Simulation summary

- NiGa5 in I4/mcm, tetragonal: r²SCAN volume per atom 15.8 Å³/atom